compound, space group, case, method, remark, result
wurtzite AlN, P63mc, "Zr on Al's site next to a vacancy of Al, charge +1, spin 3/2, about Cs symmetry, nucleus: N with 3 Al at 1.87 to 1.89 Å, with the most spin, mean of 2 alike", r2SCAN on HSE06 geometries, the ground state is unsure; in a test radical the isotropic part was over 25% off the all-electron value, ¹⁴N Fermi contact hyperfine constant 16.9 MHz; nitrogen-14 anisotropic hyperfine parameter (A∥ − a)/2 12.3 MHz
wurtzite GaN, -, "beryllium-phosphorus pair (Be_{Ga}–P_{N}), charge 0, spin 1/2, about Cs symmetry, nucleus: N with 1 Be at 1.74 Å and 3 Ga at 1.94 to 1.97 Å, 3.02 Å from the atom with the most spin", DFT-HSE06, -, ¹⁴N Fermi contact hyperfine constant 9.72 MHz; nitrogen-14 anisotropic hyperfine parameter (A∥ − a)/2 3.92 MHz; Voronoi atomic spin population ρ 0.074 electrons; N_s↑ − N_s↓ in the atom's PAW sphere 0.004 electrons; site-projected net spin of p character (PAW sphere) 0.053 electrons
cubic BN, -, "manganese atom occupying a boron lattice site (Mn_{B}), charge 0, spin 2, about D2d symmetry, nucleus: N with 3 B at 1.50 to 1.54 Å and 1 Mn at 1.81 Å, 1.81 Å from the atom with the most spin, mean of 4 alike", DD-PBE0 on HSE06 geometries, the ground state is unsure, ¹⁴N Fermi contact hyperfine constant -0.52 MHz; nitrogen-14 anisotropic hyperfine parameter (A∥ − a)/2 0.79 MHz; ¹⁴N nuclear quadrupole coupling constant -1.67 MHz; Voronoi atomic spin population ρ 0.057 electrons
beta-Si3N4, -, "aluminum-magnesium pair (Al_{Si}–Mg_{Si}), charge 0, spin 1/2, about C1 symmetry, nucleus: N with 3 Si at 1.72 to 1.74 Å, 2.75 Å from the atom with the most spin, mean of 2 alike", r2SCAN on HSE06 geometries, in a test radical the isotropic part was over 25% off the all-electron value, ¹⁴N Fermi contact hyperfine constant 2.26 MHz; nitrogen-14 anisotropic hyperfine parameter (A∥ − a)/2 1.66 MHz